Within scalar-relativistic r²SCAN, an isolated pair of neutral K and La atoms (lowest electronic state found, spin-unrestricted) is found to have a net number of unpaired spins (0.8 Å apart) of 2, a net number of unpaired spins (0.9 Å apart) of 2, a net number of unpaired spins (1 Å apart) of 2, a net number of unpaired spins (1.1 Å apart) of 4, a net number of unpaired spins (1.2 Å apart) of 4 and a net number of unpaired spins (1.3 Å apart) of 4.
a pair of neutral Tc and Cd atoms in vacuum (for the lowest-energy unrestricted determinant found) was studied in scalar-relativistic CCSD(T) (remark: unlike r2SCAN's), where its net number of unpaired spins (1.3 Å apart) equals 1 and its net number of unpaired spins (1.6 Å apart) equals 1.
Within scalar-relativistic r²SCAN, a pair of neutral Ne and Hg atoms in vacuum (for the lowest-energy unrestricted determinant found) is found to have a net number of unpaired spins (0.6 Å apart) of 2, a net number of unpaired spins (0.7 Å apart) of 2, a net number of unpaired spins (0.8 Å apart) of 2, a net number of unpaired spins (0.9 Å apart) of 2, a net number of unpaired spins (1 Å apart) of 2 and a net number of unpaired spins (1.1 Å apart) of 2.
a pair of neutral F and Mn atoms in vacuum (for the lowest-energy unrestricted determinant found) was studied in scalar-relativistic MP2 (remark: unlike r2SCAN's), where its net number of unpaired spins (0.6 Å apart) equals 0.00, its net number of unpaired spins (0.7 Å apart) equals 0.00, its net number of unpaired spins (1 Å apart) equals 0.00 and its net number of unpaired spins (1.4 Å apart) equals 6.
Within scalar-relativistic r²SCAN, a pair of neutral Cs and Os atoms in vacuum (for the lowest-energy unrestricted determinant found) is found to have a net number of unpaired spins (0.4 Å apart) of 1, a net number of unpaired spins (0.45 Å apart) of 1, a net number of unpaired spins (0.5 Å apart) of 1, a net number of unpaired spins (0.6 Å apart) of 1, a net number of unpaired spins (0.7 Å apart) of 1 and a net number of unpaired spins (0.8 Å apart) of 1.
Within scalar-relativistic Hartree-Fock, a pair of neutral Rb and Ir atoms in vacuum (for the lowest-energy unrestricted determinant found) (remark: unlike r2SCAN's) is found to have a net number of unpaired spins (0.35 Å apart) of 2.
Within scalar-relativistic r²SCAN, a pair of neutral K and Tl atoms in vacuum (for the lowest-energy unrestricted determinant found) is found to have a net number of unpaired spins (1.3 Å apart) of 2, a net number of unpaired spins (1.4 Å apart) of 2, a net number of unpaired spins (1.5 Å apart) of 2, a net number of unpaired spins (1.6 Å apart) of 2, a net number of unpaired spins (1.8 Å apart) of 2 and a net number of unpaired spins (2 Å apart) of 2.
a pair of neutral B and Sb atoms in vacuum (for the lowest-energy unrestricted determinant found) was studied in scalar-relativistic CCSD(T) (remark: unlike r2SCAN's), where its net number of unpaired spins (0.125 Å apart) equals 2 and its net number of unpaired spins (1.8 Å apart) equals 0.00.
a pair of neutral Li and Tc atoms in vacuum (for the lowest-energy unrestricted determinant found) was studied in scalar-relativistic r²SCAN, where its net number of unpaired spins (0.1 Å apart) equals 2, its net number of unpaired spins (0.125 Å apart) equals 2, its net number of unpaired spins (0.15 Å apart) equals 2, its net number of unpaired spins (0.2 Å apart) equals 2, its net number of unpaired spins (0.25 Å apart) equals 2 and its net number of unpaired spins (0.3 Å apart) equals 2.
a pair of neutral Rh and Bi atoms in vacuum (for the lowest-energy unrestricted determinant found) was studied in scalar-relativistic r²SCAN (remark: spin-contaminated, so the true ground state's may differ), where its net number of unpaired spins (0.6 Å apart) equals 0.00.
Within scalar-relativistic r²SCAN, a pair of neutral Na and Au atoms in vacuum (for the lowest-energy unrestricted determinant found) is found to have a net number of unpaired spins (1.4 Å apart) of 0.00, a net number of unpaired spins (1.5 Å apart) of 0.00, a net number of unpaired spins (1.6 Å apart) of 0.00, a net number of unpaired spins (1.8 Å apart) of 0.00, a net number of unpaired spins (2 Å apart) of 0.00 and a net number of unpaired spins (2.2 Å apart) of 0.00.
an isolated pair of neutral Ca and Mo atoms (lowest electronic state found, spin-unrestricted) was studied in scalar-relativistic r²SCAN (remark: spin-contaminated, so the true ground state's may differ), where its net number of unpaired spins (2 Å apart) equals 4, its net number of unpaired spins (2.2 Å apart) equals 4 and its net number of unpaired spins (2.4 Å apart) equals 4.
a pair of neutral F and V atoms in vacuum (for the lowest-energy unrestricted determinant found) was studied in scalar-relativistic LDA (remark: unlike r2SCAN's), where its net number of unpaired spins (0.125 Å apart) equals 0.00, its net number of unpaired spins (0.15 Å apart) equals 0.00, its net number of unpaired spins (0.5 Å apart) equals 2 and its net number of unpaired spins (1.3 Å apart) equals 2.
Within scalar-relativistic r²SCAN, an isolated pair of neutral N and Co atoms (lowest electronic state found, spin-unrestricted) is found to have a net number of unpaired spins (0.4 Å apart) of 2, a net number of unpaired spins (0.5 Å apart) of 2, a net number of unpaired spins (0.6 Å apart) of 2, a net number of unpaired spins (0.7 Å apart) of 2, a net number of unpaired spins (0.8 Å apart) of 2 and a net number of unpaired spins (0.9 Å apart) of 2.
a pair of neutral Ne and Se atoms in vacuum (for the lowest-energy unrestricted determinant found) was studied in scalar-relativistic r²SCAN (remark: spin-contaminated, so the true ground state's may differ), where its net number of unpaired spins (0.5 Å apart) equals 0.00.
Within scalar-relativistic PBE0, a pair of neutral Rb and Te atoms in vacuum (for the lowest-energy unrestricted determinant found) (remark: unlike r2SCAN's) is found to have a net number of unpaired spins (0.5 Å apart) of 5.
Within scalar-relativistic ωB97M-V, a pair of neutral F and Ne atoms in vacuum (for the lowest-energy unrestricted determinant found) (remark: unlike r2SCAN's) is found to have a net number of unpaired spins (0.3 Å apart) of 3 and a net number of unpaired spins (0.4 Å apart) of 1.
a pair of neutral F and Cu atoms in vacuum (for the lowest-energy unrestricted determinant found) was studied in scalar-relativistic r²SCAN, where its net number of unpaired spins (0.15 Å apart) equals 0.00, its net number of unpaired spins (0.2 Å apart) equals 0.00, its net number of unpaired spins (0.25 Å apart) equals 0.00, its net number of unpaired spins (0.3 Å apart) equals 0.00, its net number of unpaired spins (0.35 Å apart) equals 0.00 and its net number of unpaired spins (0.4 Å apart) equals 0.00.
Within scalar-relativistic PBE0, a pair of neutral V and Cr atoms in vacuum (for the lowest-energy unrestricted determinant found) (remark: unlike r2SCAN's) is found to have a net number of unpaired spins (0.35 Å apart) of 1.
Within scalar-relativistic MP2, an isolated pair of neutral Zr and I atoms (lowest electronic state found, spin-unrestricted) (remark: less sure, as one determinant describes the pair poorly; unlike r2SCAN's) is found to have a net number of unpaired spins (2.2 Å apart) of 3.
an isolated pair of neutral Ge and Ag atoms (lowest electronic state found, spin-unrestricted) was studied in scalar-relativistic MP2 (remark: unlike r2SCAN's), where its net number of unpaired spins (1.5 Å apart) equals 1.
Within scalar-relativistic r²SCAN, a pair of neutral Rb and Ru atoms in vacuum (for the lowest-energy unrestricted determinant found) is found to have a net number of unpaired spins (0.3 Å apart) of 1, a net number of unpaired spins (0.4 Å apart) of 1, a net number of unpaired spins (0.45 Å apart) of 1, a net number of unpaired spins (0.5 Å apart) of 1, a net number of unpaired spins (0.6 Å apart) of 1 and a net number of unpaired spins (0.7 Å apart) of 1.
Within scalar-relativistic r²SCAN, a pair of neutral Si and Br atoms in vacuum (for the lowest-energy unrestricted determinant found) is found to have a net number of unpaired spins (1.1 Å apart) of 1, a net number of unpaired spins (1.2 Å apart) of 1, a net number of unpaired spins (1.3 Å apart) of 1, a net number of unpaired spins (1.4 Å apart) of 1, a net number of unpaired spins (1.5 Å apart) of 1 and a net number of unpaired spins (1.6 Å apart) of 1.
Within scalar-relativistic r²SCAN, a pair of neutral F and S atoms in vacuum (for the lowest-energy unrestricted determinant found) is found to have a net number of unpaired spins (0.1 Å apart) of 1, a net number of unpaired spins (0.125 Å apart) of 1, a net number of unpaired spins (0.15 Å apart) of 1, a net number of unpaired spins (0.2 Å apart) of 1, a net number of unpaired spins (0.25 Å apart) of 1 and a net number of unpaired spins (0.3 Å apart) of 1.
Within scalar-relativistic r²SCAN, a pair of neutral S and Br atoms in vacuum (for the lowest-energy unrestricted determinant found) is found to have a net number of unpaired spins (1.1 Å apart) of 1, a net number of unpaired spins (1.2 Å apart) of 1, a net number of unpaired spins (1.3 Å apart) of 1, a net number of unpaired spins (1.4 Å apart) of 1, a net number of unpaired spins (1.5 Å apart) of 1 and a net number of unpaired spins (1.6 Å apart) of 1.
a pair of neutral Al and Ba atoms in vacuum (for the lowest-energy unrestricted determinant found) was studied in scalar-relativistic r²SCAN, where its net number of unpaired spins (1.2 Å apart) equals 3, its net number of unpaired spins (1.3 Å apart) equals 1, its net number of unpaired spins (1.4 Å apart) equals 1, its net number of unpaired spins (1.5 Å apart) equals 1, its net number of unpaired spins (1.6 Å apart) equals 1 and its net number of unpaired spins (1.8 Å apart) equals 1.
a pair of neutral Cr and Mn atoms in vacuum (for the lowest-energy unrestricted determinant found) was studied in scalar-relativistic MP2 (remark: unlike r2SCAN's), where its net number of unpaired spins (1.6 Å apart) equals 3.
Within scalar-relativistic PBE0, an isolated pair of neutral La and Bi atoms (lowest electronic state found, spin-unrestricted) (remark: unlike r2SCAN's) is found to have a net number of unpaired spins (0.7 Å apart) of 4.
Within scalar-relativistic MP2, a pair of neutral Sr atoms in vacuum (for the lowest-energy unrestricted determinant found) (remark: unlike r2SCAN's) is found to have a net number of unpaired spins (3 Å apart) of 2.
an isolated pair of neutral La and Hg atoms (lowest electronic state found, spin-unrestricted) was studied in scalar-relativistic r²SCAN, where its net number of unpaired spins (2.8 Å apart) equals 3 and its net number of unpaired spins (3 Å apart) equals 3.
Within scalar-relativistic r²SCAN, a pair of neutral Mg and Lu atoms in vacuum (for the lowest-energy unrestricted determinant found) is found to have a net number of unpaired spins (0.6 Å apart) of 1, a net number of unpaired spins (0.7 Å apart) of 1, a net number of unpaired spins (0.8 Å apart) of 1, a net number of unpaired spins (0.9 Å apart) of 3, a net number of unpaired spins (1 Å apart) of 3 and a net number of unpaired spins (1.1 Å apart) of 3.
an isolated pair of neutral Ge and Sb atoms (lowest electronic state found, spin-unrestricted) was studied in scalar-relativistic r²SCAN, where its net number of unpaired spins (0.8 Å apart) equals 1, its net number of unpaired spins (0.9 Å apart) equals 1, its net number of unpaired spins (1 Å apart) equals 1, its net number of unpaired spins (1.1 Å apart) equals 1, its net number of unpaired spins (1.2 Å apart) equals 1 and its net number of unpaired spins (1.3 Å apart) equals 1.